La2C2Te [#12], element: C; r²SCAN; mean C 1s core-level shift due to screening -1.24 eV